Calculated properties

1. hydroxylated (-111) surface of monoclinic HfO₂ (2.3 terminal OH/nm², 2.3 bridging OH/nm², 2.3 H₂O/nm²), Hf atom (in C12H33HfN4; bonded to 4 N, and to 2 O of the surface) of reacted Hf(NEtMe)4 (turned into C12H33HfN4 (with H from the slab, on Hf and O)), adsorbed at an areal density of 0.76/nm²: r2SCAN on r2SCAN+rVV10 geometries (remark: other products may be lower) atoms-in-molecules (AIM) charge on Hf in the ground state 2.52 e, Bader charge on Hf in the core-hole state, including the charge of the hole 2.53 e, Bader electron gain ΔN of the adsorbate in response to core ionization (overestimates the transferred charge) 0.26